Computed values

bare Ag(111), ordered monolayer of the sulfonic acid C18H38O3S (R-SO3H → RSO3* + ½ H2, R = octadecyl), 3.47 molecules per nm², 1 per cell by optB88-vdW on rev-vdW-DF2 geometries (remark: this kind of calculation missed its lab check; such changes were mostly too negative; noisy by about 0.05 eV) -> work function difference (coated minus uncoated) 0.76 eV
gaseous CFClI2, name: chlorofluorodiiodomethane by binary-encounter-Bethe (BEB) theory on G0W0 levels//ωB97X-D3(BJ) (remark: not checked against measurements) -> total ionization cross section at an incident electron energy of 10 eV 0.0519 Å², total ionization cross section at an incident electron energy of 12 eV 1.29 Å², total ionization cross section at an incident electron energy of 15 eV 3.89 Å², total ionization cross section at an incident electron energy of 20 eV 7.68 Å², total ionization cross section at an incident electron energy of 30 eV 12.6 Å², total ionization cross section at an incident electron energy of 50 eV 16.0 Å²